* Al(SO4)F (P-1), neutral point defect V_O: r2SCAN with the RPA's correction energy of a vacancy of O with the RPA's correction 3.21 eV
* Ta2TeO8 (P2_1/c), neutral point defect V_O: r2SCAN with the RPA's correction energy of a vacancy of O with the RPA's correction 2.53 eV
* BaTaO3 (barium tantalum oxide) (Pm-3m), neutral point defect V_O: r2SCAN with the RPA's correction energy of a vacancy of O with the RPA's correction 6.85 eV